According to PBE0-D3(BJ)/SMD//B3LYP-D4 with no outer waters, the aqueous conversion of [Sr(SO4)(OH)(H2O)5]⁻ (capped trigonal prismatic, singlet, ligand bound by 1 sulfuryl O) to [Sr(SO4)(OH)(H2O)3]⁻ (trigonal prismatic, singlet, ligand bound by 2 sulfuryl O) (balanced by liquid water; ligand, in any protonation state: sulfate) (remark: not checked against measurements) has a standard Gibbs energy change at 25 °C of 6.6 kJ/mol.

At the r2SCAN+rVV10//rev-vdW-DF2 level, the reaction Zr(CH3)CpCl2* → ZrCpCl2* + CH3* on Al-terminated D023-ZrAl3(110) (remark: this method puts whole depositions too far uphill) shows a reaction energy (each species adsorbed separately) of -0.46 eV.

At the r2SCAN+rVV10 level, a free-standing (100)-oriented film of polar orthorhombic HfO2 (Pmn21, 8 cation layers thick) (indexed with a = 3.4 Å, b = 5.1 Å, c = 3.8 Å, coverage of 3 H2O per 39 Å² on each surface) (remark: not checked against measurements; sensitive to the arrangement of H) shows a magnitude of the difference between its faces' vacuum levels of 0.00 eV and a change in ionisation energy from the bare film (from the bulk band edge, mean of both faces) of 0.23 eV.

According to PBEsol, the band of the antisymmetric Ir-O stretch of O bonded to three Ir (2 modes per cell) at the reacting site after the step RuO4 → RuO3* + O* on bare Ir(111) (1.0 nm² cell) (remark: the product may have lower forms) has a mean length of the stretching bonds of 2.043 Å.

At the rev-vdW-DF2 level, the decomposition of CHCHCHCCCH* to CHCHCHCC* + CH* on the Si-terminated (10-11) facet of hexagonal-phase MoSi2 shows a zero-point correction to the forward barrier of -0.09 eV.

According to r2SCAN-D4//ωB97X-D3(BJ), the gas-phase product complex Sn(N(CH3)2)3Cl·HN(CH3)2 from the protonolysis Sn(N(CH3)2)4 + HCl (calculated as a singlet) (remark: not checked against measurements) has an enthalpy at 298 K relative to the separated reactants of -135.4 kJ/mol.

According to r2SCAN+rVV10, a single Nb adatom on Os(0001) (remark: this method missed its lab check on metal adatoms) has an adsorption energy from the free atom (negative if bound) of -7.047 eV.

At the HSE06+rVV10 on r2SCAN+rVV10 geometries level, Nb adatom on a free-standing h-BN monolayer with a 21.8° 5-7 grain boundary with N-N bonds (remark: the same calculation in r2SCAN+rVV10 missed its lab check; the highest hop lies on one face, not in the crossing) shows an energy relative to the free atom (at the transition state for passing through) of 0.09 eV and an energy relative to an adatom on the pristine sheet (at the transition state for passing through) of 1.01 eV.

According to HSE06, chromium at the lanthanum position (Cr_La) in hexagonal lanthanum sesquioxide in P-3m1 (charge 0, spin 3/2, about Cs symmetry, nucleus: La with 7 O at 2.34 to 2.74 Å, 3.38 Å from the atom with the most spin, mean of 3 alike) has a net spin on the atom (in its Voronoi cell) of 0.002 electrons and a net f spin on the atom (in its PAW sphere) of 0.001 electrons.

At the r2SCAN+rVV10 level, the etch step (*N)2(*NH)Si(CF3) + HF(g) → (*N)2(*NH)SiF + CHF3(g) (HF replacing CF3) on β-Si3N4(0001) with surface group densities of 6.0 nm⁻² for NH2 and 6.0 nm⁻² for NH (cell area 1.50 nm²) (remark: not checked against measurements) shows an adsorption energy before reaction (negative if bound) of -0.77 eV, a reaction energy (from the separated reactants to the separated products) of -1.75 eV, a reaction energy (from the separated reactants to the adsorbed products, before desorption) of -2.07 eV and a desorption energy of the gaseous product of 0.33 eV.

At the RPBE on rescaled r2SCAN geometries level, an added oxygen atom in amorphous Ru80P20 (averaged over cells, most stable site half occupied in equilibrium with ideal triplet O2 gas) (remark: not checked against measurements; a most stable site has a host atom moved to another place, and a lower one may have been missed; a learned potential made the glass) shows a log10 of the gas pressure in bar (25 °C) of 3.7, a log10 of the gas pressure in bar (100 °C) of 4.9 and a log10 of the gas pressure in bar (400 °C) of 7.0.

According to DD-RSH-CAM, tungsten at the niobium position (W_Nb) in B-diniobium pentoxide in C2/c (remark: spin-orbit coupling matters here, and is left out; less sure for a partly filled d or f shell; a lower state may be missing) has a transition level below conduction band (+1/0) of 0.79 eV and a transition level below conduction band (0/-1) of 0.30 eV.

According to HSE06, an O atom (bonded to 1 H at 0.97 Å, 1 Si at 1.73 Å and 1 Al at 1.93 Å; bonded to the added H; 0.8 Å into the amorphous Al2O3 from the interface at the Si face (0001) of 4H-SiC) at interstitial H (charge +1; 1.2 Å into the amorphous Al2O3 from the interface at the Si face (0001) of 4H-SiC) in a stack of Al2O3 layer on the 4H-SiC(0001) surface (remark: one small model of the interface) has an intrinsic-atomic-orbital (IAO) charge of O (ground state) of -0.73 e.

At the RPBE + a Boltzmann size-effect model level, Lu2Au2In in P4/mbm ((001) top surface, current in that plane and perpendicular to [100], single crystal with fully diffuse surfaces) (remark: not checked against measurements; its bulk resistivity comes from a calculation that missed its lab check; the phonons aren't converged; the lattice has imaginary phonons at 295 K in one or more functionals) shows a thin-film resistivity at 295 K (5 nm thick) of 69.1 μΩ cm, a thin-film resistivity at 295 K (10 nm thick) of 62.1 μΩ cm and a thin-film resistivity at 295 K (20 nm thick) of 58.5 μΩ cm.

According to LAK on r2SCAN geometries, an O atom (bonded to 2 In and 1 Ga; to 3 In and 1 Ga without the defect; 2.45 Å from the defect) at an O vacancy holding one H (charge +1; as H on metal; the missing O was bonded to 2 In and 2 Ga; nearest metals Ga at 1.9 Å, In at 2.1 Å, In at 2.3 Å, Ga at 2.5 Å and Ga at 3.7 Å) in a-In-Ga-O (cation ratio In:Ga = 1:2) (remark: such values missed their lab check; a learned potential made the glass; the structure isn't a minimum in HSE06) has a quadrupole coupling C_Q of ¹⁷O of 3.81 MHz.

At the r2SCAN+rVV10 level, a short-circuited Ir(111)/Hf0.5Zr0.5O2(111)/Ir(111) capacitor with the film in the ferroelectric Pca2_1 phase (6 cation planes thick, ordered alloy, fcc Ir strained to fit the film, abrupt single-domain model, polarization counted from cubic fluorite, with 1/2 O added and 1/2 H added for each outermost cation at its top interface, polarized toward the top interface) (remark: not checked against measurements) shows a shift of the top interface's electron barrier from the stoichiometric interface's of 0.65 eV.

At the r²SCAN level, the nitrogen-aluminum pair (N_O–Al_Si) in sinoite (disilicon dinitride oxide) (most favourable atomic arrangement for each defect charge) (remark: the pair may not be bound; not checked against measurements) shows a transition level above valence band (-1/-2) of 2.83 eV, a pressure coefficient of the transition level's height above the valence band (-1/-2) of 5 meV/GPa and a pressure coefficient of the transition level's depth below the conduction band (-1/-2) of 61 meV/GPa.

At the r2SCAN on HSE06 geometries level, Y on Ge's site in rutile GeO2 in P42/mnm (charge 0, spin 1/2, about Cs symmetry, nucleus: Y with 8 O at 2.05 to 3.02 Å, part of the defect, 2.3 Å from the atom with the most spin) (remark: the isotropic part lacks core polarization) shows an isotropic ⁸⁹Y hyperfine coupling a of 3.53 MHz and an axial ⁸⁹Y hyperfine coupling b (A∥ = a + 2b) of 0.18 MHz.

According to rev-vdW-DF2 on r2SCAN+rVV10 geometries, one Ta atom on free-standing monolayer 1T-SnS2 with two S vacancies, one in each face and as close as they can be (remark: the same calculation in r2SCAN+rVV10 missed its lab check) has an energy relative to an adatom on the pristine sheet (at the transition state for passing through) of 0.44 eV.

According to r²SCAN, a Zn atom (bonded to 4 O; 3.88 Å from the defect) at interstitial H (charge -1; as a hydroxyl; nearest metals Ga at 2.3 Å, Zn at 2.3 Å, Zn at 2.6 Å, Zn at 2.7 Å and Zn at 2.8 Å) in amorphous 1:3:6 indium-gallium-zinc oxide (remark: not checked against measurements; a learned potential made the glass; metals trap two of the electrons, and in HSE06 such forms are almost never as stable as charge +1; without the cell's charged background, about 0.2 eV higher per unit of positive charge; with the core hole its sign may differ) has an initial-state Zn 1s binding-energy shift (relative to its element's mean in the defect-free film) of -0.26 eV and an initial-state Zn 1s binding-energy shift (relative to the same atom without the defect) of 0.02 eV.

At the r2SCAN+rVV10 level, the reaction O-Ru(C5H5)* + O3 → O-Ru(C5H5O3)* (oxidant's insertion; following O-H* + RuCp2 → O-Ru(C5H5)* + CpH; the grafted Ru is bonded to one O and one OH of the surface) on low-cristobalite SiO2(101) with 4.9 single silanol groups per square nanometre (1.63 nm² supercell) shows a length of the new C-O bond in the product (shorter of two) of 1.44 Å and a length of the new C-O bond in the product (longer of two) of 1.45 Å.

At the r2SCAN ΔSCF on r2SCAN+rVV10 geometries level, a surface Sn atom (bonded to 5 O, and to F of the adsorbate; 1.4 Å below the adsorbate-free surface's top heavy atom) beside reacted MoF6 (split into F5Mo (on O and Sn) and F (on Sn)) on clean rutile SnO2(110) surface (coverage 0.78 × 10¹⁴ cm⁻²) (remark: its lab check passed, but had no case like this; its calibration, in a metal, may not carry over; other products may be lower) shows a core-level Sn 3d5/2 binding energy (from the vacuum level of the adsorbate-free surface, calibrated to one measured line) of 493.07 eV.

According to r2SCAN+rVV10//rev-vdW-DF2, CH2CH(CH2)NH* → CH2CH(CH2)N* + H* on the Al-terminated NiAl(100) surface (remark: the same calculation in rev-vdW-DF2 missed its lab check) has an activation barrier from the adsorbed reactant of 1.91 eV.

At the HSE06-D3(BJ)//r2SCAN+rVV10 level, the ligand transfer F* + AlCl(CH3)2 → Cl* + AlF(CH3)2, which hands Cl to a top Sc atom (originally bonded to 5 F; already with 2 Cl in place of as many F) on ScF3(100) at its fivefold site (1.62 nm² supercell) (remark: not checked against measurements; other bonds change too) shows a reaction energy (from the separated reactants to the separated products) of -0.32 eV, a reaction energy (from the separated reactants to the adsorbed products, before desorption) of -1.56 eV and a desorption energy of the gaseous product of 1.24 eV.